DFT results

Formula	Case	Method	Remark	Result
wurtzite Al0.75Sc0.25N:Si with 6.25% cation-site substitution and 2.08% of cation sites vacant for charge compensation	(0001) film, +3% biaxial strain, one Al32Sc12Si3N48 SQS, lowest-barrier unconstrained switching path found, 48 f.u.	HSE06 on r²SCAN+rVV10 geometries	-	computed E_gap (at the transition state) 3.83 eV
layered hexagonal AlN co-doped with 8.33 cat% Ca and 8.33 cat% Ti, held flat	epitaxially strained to the (0001) plane of the wurtzite phase at -3% biaxial strain, single Al40Ca4Ti4N48 SQS	HSE06 on r²SCAN+rVV10 geometries	this method missed its lab check	computed E_gap (counting any defect levels) 2.51 eV